First-principles data

t-ZrO2 (001) slab in vacuum (P42/nmc, 6 cation layers), indexed on a 3.6 × 3.6 × 5.2 Å cell, with 1 × (O added as a peroxide) on each face per 26 Å² cell
functional: r2SCAN+rVV10
remark: not checked against measurements; the k-mesh can miss a band edge
ionisation energy (mean of both faces): 7.30 eV
electron affinity (mean of both faces): 3.56 eV
computed band gap (counting any surface states): 3.73 eV

free-standing Hf0.5Zr0.5O2 slab (parent phase: polar orthorhombic Pca21, orientation: (001), cation layers: 6), polar axis c, Hf and Zr in alternate planes, at -3% biaxial strain, with 1 × (OH⁻ added on the positive face and H⁺ added on the negative face) per 25 Å² cell
functional: HSE06 on r2SCAN+rVV10 geometries
remark: this method missed its lab check; sensitive to the arrangement of H; the k-mesh can miss a band edge
ionisation energy (from the bulk band edge, polarization's positive face): 7.42 eV
ionisation energy (from the bulk band edge, polarization's negative face): 8.01 eV